CuCaP (P6$_3$/mmc, No. 194), wavelength: 827, thickness: 10 by r2SCAN → reflectance at 827 nm 36 %, plasmonic quality −ε1/ε2 at 827 nm 0.00, lightness L* 75, redness a* 1, yellowness b* 0.0, chroma C* 1